First-principles data

| formula | symmetry | theory | calculated maximum gap around the Fermi energy [eV] | calculated HOMO-LUMO gap [eV] |
|---|---|---|---|---|
| Na5H7Se4O18 | P-1 | HSE06 | 5.582 | 5.582 |